We ran r2SCAN+rVV10//rev-vdW-DF2 on the reaction Rh(acac)(cod)* → Rh(cyclo[CH2CH2CHCHCH2CHCHCH])(acac)* + H* on Rh(211) precovered with 11.2 H per nm² (1.78 nm² cell, acac: acetylacetonate, cod: 1,5-cyclooctadiene) (remark: the same calculation in rev-vdW-DF2 missed its lab check on clean surfaces' barriers; the clean surface was searched harder than the layer; the slab's lower magnetic state isn't used; it binds differently on the clean surface) and found that its E_TS(covered) − E_TS(clean), both relative to the gas phase is 1.83 eV.
We ran r2SCAN+rVV10//rev-vdW-DF2 on the reaction HCOOH* → HCO* + OH* on Ru(0001) precovered with 1.3 dmpd per nm² (1.59 nm² cell, dmpd: 2,4-dimethylpentadienyl) (remark: the same calculation in rev-vdW-DF2 missed its lab check on clean surfaces' barriers; the clean surface's cell may differ in width) and found that its E_TS(covered) − E_TS(clean), both relative to the gas phase is 0.05 eV.
We ran rev-vdW-DF2 on CH₃CH(CH₃)OH(ads) → CH₃C(CH₃)OH(ads) + H(ads) on Mo(110) at a C₆H₆ precoverage of 1.7 nm⁻² (in-plane cell area 1.75 nm²) (remark: this method missed its lab check on clean surfaces' barriers; the clean surface's cell may differ in width) and found that its E_TS(covered) − E_TS(clean), both relative to the gas phase is 0.25 eV.
We ran optB88-vdW//rev-vdW-DF2 on the reaction Ir(C2H4)2(acac)* → Ir(CH3C(O)CC(CH3)O)(C2H4)2* + H* on Ir(211) precovered with 2.2 Si per nm² (1.82 nm² cell, acac: acetylacetonate) (remark: the same calculation in rev-vdW-DF2 missed its lab check on clean surfaces' barriers; the clean surface's value is doubtful; it binds differently on the clean surface) and found that its E_TS(covered) − E_TS(clean), both relative to the gas phase is -0.53 eV.
We ran r2SCAN+rVV10//rev-vdW-DF2 on the splitting of surface-bound SiH₂I₂ into surface-bound SiHI₂ and H on the Co/Si-terminated (100) face of CoSi already carrying 3.4 CO adsorbates per square nanometer (in-plane cell area 1.17 nm²) (remark: the same calculation in rev-vdW-DF2 missed its lab check on clean surfaces' barriers; the slab's lower magnetic state isn't used; the clean surface's value is doubtful) and found that its E_TS(covered) − E_TS(clean), both relative to the gas phase is -0.34 eV.